Calculated properties

| formula | symmetry | method | remark | formation energy [eV/atom] |
|---|---|---|---|---|
| Ga$_4$AlP$_2$BiSb$_2$ | Cm, monoclinic | TPSS | doubtful: it includes the strain energy of another functional's geometry | -0.17 |